Computed values

r²SCAN run on olivine magnesium orthogermanate, neutral Mg monovacancy, under magnesium-rich conditions finished: defect formation enthalpy ΔHf = 9.74 eV
r²SCAN run on trigonal CrScTeO6 (space group P-31c), neutral O monovacancy, under oxygen-rich conditions finished: defect formation enthalpy ΔHf = 3.49 eV
r2SCAN+rVV10 run on monoclinic NdTl3S3 (space group P2_1/m), neutral Tl monovacancy, under thallium-rich conditions finished: defect formation enthalpy ΔHf = 1.64 eV
r²SCAN run on trigonal NiLaNa (space group P-3m1), neutral Ni monovacancy, under nickel-rich conditions finished: defect formation enthalpy ΔHf = 0.42 eV
r²SCAN run on tetragonal TiDySi (space group P4/nmm), neutral Ti monovacancy, under titanium-rich conditions finished: defect formation enthalpy ΔHf = 2.68 eV
r²SCAN run on monoclinic Na2AsS3 (space group C2/m), neutral S monovacancy, under sulfur-rich conditions finished: defect formation enthalpy ΔHf = 0.70 eV
r²SCAN run on rhombohedral Zr5Y3N8 (space group R-3m), neutral N monovacancy, under nitrogen-rich conditions finished: defect formation enthalpy ΔHf = 4.00 eV
r²SCAN run on rhombohedral Sr3GeN3 (space group R-3), neutral N monovacancy, under nitrogen-rich conditions finished: defect formation enthalpy ΔHf = 1.77 eV
r²SCAN run on orthorhombic AuSrRaSi3 (space group Fmmm), neutral Au monovacancy, under gold-rich conditions finished: defect formation enthalpy ΔHf = 2.20 eV
r2SCAN+rVV10 run on CuHgTe2 (space group I-42d), neutral Hg vacancy, Hg-rich finished: defect formation enthalpy ΔHf = 1.58 eV
r²SCAN run on MnAl2 (space group I4/mmm), neutral Mn vacancy, Mn-rich finished: defect formation enthalpy ΔHf = 1.05 eV
r²SCAN run on orthorhombic CuNd2CsSe4 (space group Cmcm), neutral Cu monovacancy, under copper-rich conditions finished: defect formation enthalpy ΔHf = 0.78 eV
r²SCAN run on tetragonal HgNa2O2 (space group I4/mmm), neutral O monovacancy, under oxygen-rich conditions finished: defect formation enthalpy ΔHf = 2.38 eV
r2SCAN+rVV10 run on tetragonal RuFeCa2Si2 (space group P-4m2), neutral Fe monovacancy, under iron-rich conditions finished: defect formation enthalpy ΔHf = 0.90 eV
r²SCAN run on double perovskite calcium orthotellurate, neutral O monovacancy, under oxygen-rich conditions finished: defect formation enthalpy ΔHf = 3.93 eV
r2SCAN+U run on β-BiFeO3 (space group Pnma), neutral O vacancy, O-rich finished: defect formation enthalpy ΔHf = 3.58 eV